First-principles data

In solute atom in the Σ9 (221)/[1-10] symmetric tilt GB of face-centred cubic Cu (1 solute atom per 0.77 nm²) was studied in DFT-r2SCAN (remark: this method missed its lab check), where its segregation energy at the most stable site, relative to a substitutional site in bulk Cu (negative = favorable segregation) equals -0.33 eV.

S at the coincidence interface of Cu(111) with Ti-terminated TiN(111) (most stable interstitial site, one solute atom per 0.66 nm², matched at 4:3 surface cells, rotated by 30°, TiN strained by -2.4% and -2.4%) was studied in DFT-r2SCAN (remark: not checked against measurements; an idealized interface, with no sites tried inside the TiN), where its impurity segregation energy with respect to the substitutional position in bulk Cu (negative = attractive) equals -0.71 eV.